Zr2Pt2Se5Te3 [P3m1, no. 156] by LDA => calculated E_gap 0.00 eV
ScAl6GaN8 [P3m1] by GGA-PBEsol => hole conductivity effective mass (directional harmonic mean) 0.805 m_0, median energy of optical excitations 7.765 eV
Sr2Au3Ag4 [Fmmm, no. 69] by HSE => DOS within ~0.2 eV of EF 0.298 states/eV per atom
Ba3CaW2O6F8 [P1, no. 1] by r²SCAN => calculated Eg^dir 4.274 eV
YScTl2Te4 [P2/m, no. 10] by HSE => bulk modulus B0 34 GPa
Nb7Ge [I4/mmm], +1.5% uniaxial strain along [110] by r²SCAN => DOS within ~0.2 eV of EF 1.105 states/eV per atom, total energy per atom referenced to zero strain 1.209 meV per atom, uniaxial normal stress (compression negative) 1.663 GPa
rock-salt NaCl [Fm-3m] by GGA-PBEsol => low-frequency dielectric constant 5.9 [observed: static permittivity 5.9 (halite, 100 Hz to 10 MHz)]
C9H8INO2S [P-1, no. 2], at 1.5 GPa by rVV10 (remark: without LO-TO splitting) => highest phonon wavenumber at q = 0 (without LO–TO splitting) 3075 cm-1
Be4Hg3S6Se [R3m] by PET-OMat-S (machine-learned potential) (remark: without LO-TO splitting) => highest phonon wavenumber at q = 0 (without LO–TO splitting) 636 cm-1
Ga2AlB2As5 [Cm, no. 8], Cm order with 50% unlike pairs by LDA (remark: doubtful: it includes the strain energy of another functional's geometry) => energy measured from that of the Cm ordering with an unlike-pair fraction of 42% 0.205 meV per atom
Ag7In [Fm-3m, no. 225] by LDA => DOS within ~0.2 eV of EF 0.210 states/eV per atom
GeTe2 (germanium ditelluride) [P21/c, no. 14] by HSE06+D3(BJ) => calculated Eg^dir 0.949 eV
chalcopyrite AgGaS2 [I-42d], -1.6% biaxial strain in the (100) plane by MACE-MPA-0+D3(BJ) (machine-learned potential) => total energy per atom referenced to zero strain 1.553 meV per atom, ⟨σ∥⟩ (tension positive) -0.746 GPa
ScPt2Zn [Fm-3m, no. 225] by PET-MAD-S 1.6 (machine-learned potential) (remark: doubtful: the cell is unstable against strain in DFT) => elastic constant C11 80.29 GPa, elastic constant C12 170.3 GPa, elastic constant C44 52.75 GPa
Ta2CoIrGe2 [Pmc21, no. 26] by r²SCAN (remark: doubtful: the average over energy may be far from the value at the Fermi level itself, and can even change the other way) => DOS within ~0.4 eV of EF 0.387 states/eV per atom
Ca2MoO5 [C2, no. 5], -0.75% biaxial strain in the (001) plane by GGA-PBEsol => cell volume per atom 14.6 Å³/atom
CH7N7O4 [Pc], -0.75% biaxial strain in the (001) plane by HSE06+D3 => calculated Eg^dir 3.889 eV, total energy per atom referenced to zero strain 0.195 meV per atom, ⟨σ∥⟩ (tension positive) -0.141 GPa
Ta2Co3NiSi4 [P-4m2, no. 115] by GGA-PBEsol => enthalpy of formation -0.57 eV per atom
TaO2 (tantalum dioxide) [R-3m, no. 166] by HSE06+D3(BJ) => enthalpy of formation -2.23 eV per atom
Ga5In3N7As [P3m1, no. 156] by r2SCAN+rVV10 => calculated E_gap 0.00 eV
La5Cd2Sn [I4/mcm], on the lattice of La5Zn2Sn by r²SCAN => mean NN distance 3.187 Å, ⟨d⟩ from the Cd site to its 9 NNs 3.297 Å
SnS (tin monosulfide) [P63/mmc, no. 194] by HSE => calculated E_gap 0.00 eV [observed: SnS (α, herzenbergite): band gap 1.1 eV (bulk)]
FePdAl2 [P4/mmm, no. 123] by HSE12s => cell volume per atom 12.6 Å³/atom
MgTiHgGa [Pmmm, no. 47] by r²SCAN => DOS within ~0.2 eV of EF 0.445 states/eV per atom, Fermi-surface average of vF 4.538 10⁵ m/s, Voigt–Reuss–Hill shear modulus 50.09 GPa, Hill Young's modulus EH 127.3 GPa, Poisson's ratio (Hill) 0.271, polycrystalline longitudinal elastic wave velocity vl 4.453 km/s